Ru(tmm)(CO)3 adsorbed on Ru(10-15) precovered with 11.8 H per nm², 1.69 nm² cell, tmm: trimethylenemethane
functional: optB88-vdW//rev-vdW-DF2
remark: the same calculation in rev-vdW-DF2 missed its lab check on clean surfaces; a ligand is bound by another atom than usual; it may split as it lands
adsorption energy relative to that on the clean surface (positive = destabilized): 1.49 eV

adsorbed HI on Mo(321) with preadsorbed I at 5.4 atoms/nm², supercell area of 1.11 nm²
functional: rev-vdW-DF2
remark: this method missed its lab check on clean surfaces; it binds differently on the clean surface
adsorption energy relative to that on the clean surface (positive = destabilized): 0.71 eV